First-principles data

compound	case	method	remark	base-10 logarithm of the barrier-crossing rate constant in s⁻¹ at 100 °C	base-10 logarithm of the barrier-crossing rate constant in s⁻¹ at 200 °C	base-10 logarithm of the barrier-crossing rate constant in s⁻¹ at 300 °C	base-10 logarithm of the barrier-crossing rate constant in s⁻¹ at 400 °C
amorphous SiO2 with 4.1 OH per nm²	reaction O-H* + O-PCl2* → (O)2PCl* + HCl (later ligand exchange; following O-H* + PCl3 → O-PCl2* + HCl; the grafted P is bonded to one O of the surface), 1.45 nm² cell	transition-state theory on r2SCAN+rVV10	this method missed its lab check on barriers; one patch of a glass that a learned potential made	-4.2	-0.8	1.5	3.1